Calculated properties

| Formula | System | Functional | Remark | Isotropic hyperfine coupling constant of ¹⁷⁷Hf [MHz] | ¹⁷⁷Hf anisotropic hyperfine parameter b (A∥ = a + 2b) [MHz] |
|---|---|---|---|---|---|
| ferroelectric orthorhombic HfO2 | silicon–titanium complex (Si(Hf)–Ti(Hf)), charge +1, spin 1/2, about C1 symmetry, nucleus: Hf with 7 O at 2.00 to 2.58 Å, 2.58 Å from the atom with the most spin | DD-PBE0 on HSE06 geometries | a lower, rearranged state exists; the electron may be partly the host's own; the isotropic part lacks core polarization | -6.25 | 0.32 |